compound	space group	system	functional	remark	E_surf [J/m2]
L12 MnPt3	-	(111)-oriented surface, 8.9 Å film	GGA-PBE	doubtful: it includes the strain energy of another functional's geometry	1.57
VCoCu	Imm2	(010) surface, 14.0 Å film	GGA-PBEsol	-	3.10